Simulation summary

We ran rev-vdW-DF2 on the reaction SiH3N(CH3)2* → N(CH3)2* + SiH3* on Si-terminated MnP-type RhSi(011) (axes b < a < c) precovered with 3.8 N(CH3)2 per nm² (1.58 nm² cell) (remark: this method missed its lab check on clean surfaces' barriers; the layer rearranges into a higher form than its reference, and a lower one may exist; only an estimate, as no saddle converged; it binds differently on the clean surface) and found that its coverage-induced shift of the transition-state energy from its clean-surface value, both relative to the gas phase is 0.99 eV.
When the ligand transfer F* + AlCl(CH3)2 → CH3* + AlFCl(CH3), which hands CH3 to the added Al atom (originally bonded to 5 F; already with 1 CH3 in place of as many F) on defective α-AlF3(01-12) surface with one AlF3 added as an ad-unit (1.92 nm² cell) is calculated with HSE06-D3(BJ)//r2SCAN+rVV10 (remark: r2SCAN+rVV10 missed its lab check on barriers; a higher saddle may lie on the way; a lower path may exist; the barrier may be largely the molecule's release from another site; the saddle covers only part of the step), the E(TS) − E(adsorbed state) is 1.65 eV, the energy of the transition state relative to the isolated reactants is -0.52 eV, the reverse activation energy from the adsorbed products is 2.00 eV and the overall activation energy with desorption included, taken as the largest climb from any state to a later one is 2.89 eV.
When the Ca_{Ga}–V_{O} center in β-Ga2O3 (space group C2/m) (charge 0, spin 1/2, on the O site with 3 Ga at a mean 1.91 Å and the Ga site with 6 O at a mean 2.00 Å, about C1 symmetry, nucleus: O with 3 Ga at 1.85 to 1.97 Å, 1.85 Å from the atom with the most spin) is calculated with HSE06 (remark: this charge is never the stable one), the isotropic ¹⁷O HFCC is -59.8 MHz, the anisotropic ¹⁷O hyperfine coupling constant b (A∥ = a + 2b) is -11.2 MHz, the oxygen-17 quadrupole coupling constant (QCC) is 6.56 MHz, the η_EFG is 0.11, the integrated spin magnetization in the atom's Voronoi volume is 0.070 electrons and the PAW-sphere s spin population of the atom is 0.007 electrons.
We ran LAK on r2SCAN geometries on an O atom (bonded to 2 Ga and 2 Zn; 2.91 Å from the defect) at interstitial H (charge -1; as H on metal; nearest metals Ga at 1.6 Å, Zn at 1.9 Å, Ga at 3.0 Å, Ga at 3.3 Å and Ga at 3.6 Å) in gallium zinc oxide (amorphous, 2 Ga per 1 Zn) (remark: such values missed their lab check; a learned potential made the glass; usually not the lowest form at this charge; includes a lasting rearrangement of the glass) and found that its ¹⁷O quadrupole coupling constant (C_Q) is -3.81 MHz.